We ran r2SCAN meta-GGA on Ca2AuO2Cl [R-3m] and found that its shear modulus (Hill average) is 22.82 GPa, its Young's modulus (Hill average) is 61.42 GPa, its elastic constant C11 is 104.2 GPa, its elastic constant C12 is 53.91 GPa, its elastic constant C13 is 40.57 GPa and its elastic constant C33 is 118.6 GPa.
When La2OSe2 [Cmc21] is calculated with HISS+SOC, the calculated band gap is 3.08 eV.
We ran HSE06 hybrid DFT on a thin (010)-oriented layer of Fe2C (iron carbide) (roughly 10 Å in thickness, outermost Fe sites occupied by Ni) and found that its net magnetic moment is 1.32 μB per atom.
We ran DFT-LDA on RbCuFCl2(100) surface [I4/mcm] (7.3 Å slab) (remark: doubtful: it includes the strain energy of another functional's geometry) and found that its surface energy is 0.32 J/m².